crystal  space group  system  theory  remark  surface energy γ [J/m2]
Ru$_{3}$RhAl$_{4}$ (100)  I4/mmm  slab thickness = 6.3 Å  PET-OMAD-S (machine-learned potential)  -  2.37
MgLaZn2In  I-4m2  (100) surface, 6.6 Å film  r2SCAN+D4+SOC  -  1.20
LaAgZn$_{2}$ (110)  Fm-3m  slab thickness = 4.8 Å  TM  doubtful: it includes the strain energy of another functional's geometry  1.09
VMo$_{2}$ (001)  C2/m  slab thickness = 17.4 Å  r²SCAN  -  2.99
AcOCl (100)  P4/nmm  slab thickness = 6.3 Å  optPBE-vdW  doubtful: it includes the strain energy of another functional's geometry  0.89
Ir$_{2}$CoNi (100)  I-4m2  slab thickness = 5.4 Å  HSEsol  doubtful: it includes the strain energy of another functional's geometry  1.81
NiAlGe  F-43m  (110) surface, 9.9 Å film  HSE06  doubtful: it includes the strain energy of another functional's geometry  1.50
IrCuZnGa  I-4m2  (100) surface, 9.5 Å film  vdW-DF-C09  doubtful: it includes the strain energy of another functional's geometry  2.12